Formula; Space group; Functional; Result
CsHgAlTe3; P21/c; HSE06 hybrid DFT; calculated smallest direct band-gap energy E_g,dir 2.75 eV
(SF3)(BF4); P213; HSE06+D3; "calculated smallest direct band-gap energy E_g,dir 7.80 eV; mass per unit volume 2.15 g/cm³; decomposition energy ΔE_d (compound minus competing phases) 11 meV/atom"
Mg3MoO6; R3; HSE06 hybrid DFT; "calculated smallest direct band-gap energy E_g,dir 4.16 eV; calculated energy gap including spin-orbit interaction 3.97 eV; mass per unit volume 4.21 g/cm³; decomposition energy ΔE_d (compound minus competing phases) 64 meV/atom"
Rb4CuCdSnSb; Pmma; HSE06 hybrid DFT; "calculated smallest direct band-gap energy E_g,dir 0.74 eV; calculated energy gap including spin-orbit interaction 0.75 eV"
AlVO4; I41md; HSE06 hybrid DFT; calculated smallest direct band-gap energy E_g,dir 2.12 eV
RbKPdP2; Cmcm; r2SCAN+rVV10; calculated smallest direct band-gap energy E_g,dir 1.13 eV
Zn3BeSe4; I-42m; HSE06 hybrid DFT; calculated smallest direct band-gap energy E_g,dir 2.98 eV
AlSbTe; Pnma; HSE06 hybrid DFT; calculated smallest direct band-gap energy E_g,dir 1.43 eV
NaSrLaZn3O6; P212121; HSE06 hybrid DFT; calculated smallest direct band-gap energy E_g,dir 3.96 eV
MgInSbTe; R3m; HSE06 hybrid DFT; calculated smallest direct band-gap energy E_g,dir 1.20 eV
Sr3Mg3Mn2Pt4O18; C2/m; HSE06 hybrid DFT; calculated smallest direct band-gap energy E_g,dir 2.95 eV
Ca2CuZn2AsP2; P63mc; HSE06 hybrid DFT; calculated smallest direct band-gap energy E_g,dir 1.27 eV
YTaNb2O6; Amm2; HSE06 hybrid DFT; "calculated smallest direct band-gap energy E_g,dir 2.27 eV; calculated energy gap including spin-orbit interaction 1.87 eV"
Ge3OF4; P213; HSE06 hybrid DFT; calculated smallest direct band-gap energy E_g,dir 4.99 eV
Ba2Ta2O7; Cmcm; HSE06 hybrid DFT; "calculated smallest direct band-gap energy E_g,dir 4.50 eV; calculated energy gap including spin-orbit interaction 4.44 eV; mass per unit volume 7.61 g/cm³; decomposition energy ΔE_d (compound minus competing phases) 5 meV/atom"
Ga2TeSe2; Imm2; HSE06+D3; "calculated smallest direct band-gap energy E_g,dir 0.65 eV; calculated energy gap including spin-orbit interaction 0.48 eV; mass per unit volume 5.51 g/cm³; decomposition energy ΔE_d (compound minus competing phases) 31 meV/atom"
Co3InSnS2; R-3m; HSE06 hybrid DFT; calculated smallest direct band-gap energy E_g,dir 0.83 eV
BaCoN; Pnma; HSE06 hybrid DFT; calculated smallest direct band-gap energy E_g,dir 0.70 eV
Sc4Ti3O12; P-1; HSE06 hybrid DFT; calculated smallest direct band-gap energy E_g,dir 4.53 eV
NaYMg2S4; P-3m1; HSE06 hybrid DFT; calculated smallest direct band-gap energy E_g,dir 4.11 eV
ScTi4Ni4CuGe5; R3m; HSE06 hybrid DFT; "calculated smallest direct band-gap energy E_g,dir 1.37 eV; mass per unit volume 6.55 g/cm³; decomposition energy ΔE_d (compound minus competing phases) 42 meV/atom"
Sr2Bi2CuTi3O12; C2; HSE06 hybrid DFT; calculated smallest direct band-gap energy E_g,dir 3.51 eV
HfNb3O6; R-3; HSE06 hybrid DFT; "calculated smallest direct band-gap energy E_g,dir 2.27 eV; calculated energy gap including spin-orbit interaction 2.03 eV; mass per unit volume 6.63 g/cm³; decomposition energy ΔE_d (compound minus competing phases) -40 meV/atom"
ZnAl2As2S; Cmc21; HSE06 hybrid DFT; "calculated smallest direct band-gap energy E_g,dir 2.95 eV; calculated energy gap including spin-orbit interaction 2.88 eV; mass per unit volume 3.81 g/cm³; decomposition energy ΔE_d (compound minus competing phases) 15 meV/atom"